First-principles data

Within r²SCAN, Sm2Bi4O9 [P21212] (no spin) is found to have a formation enthalpy of -2.1 eV per atom.